With r²SCAN, we obtain for CsK2NpO5 in Immm a n(Np 5f) per atom summed over filled states of 3.5, a neptunium 5f band centre (filled states only, valence band top at zero) of -1.98 eV, a n(O 2p) per atom summed over filled states of 4.7 and an oxygen 2p band centre (filled states only, valence band top at zero) of -1.94 eV. Calculations on ZrMn2 in R-3m, rhombohedral with r²SCAN yield an ε″ (interband, 3 eV) of 16 and an ε″ (interband, 5 eV) of 8.7. Calculations on Ca2AuZn in Amm2, orthorhombic with r²SCAN yield a volume of 25.6 Å³/atom. Calculations on Ag4BrF3 in Cmmm with r²SCAN yield an ε″ (interband, 3 eV) of 2.2 and an ε″ (interband, 5 eV) of 3.4.